Simulation summary

| Crystal | Symmetry | System | Method | Remark | Unpaired electrons (charge +1) | Unpaired electrons (charge 0) | Unpaired electrons (charge -1) | Unpaired electrons (charge -3) |
|---|---|---|---|---|---|---|---|---|
| HfO2 | Pca21 | Ta on Hf's site | r2SCAN with HSE06 band edges | further charges may be stable | 0.00 | 1 | 2 | 0.00 |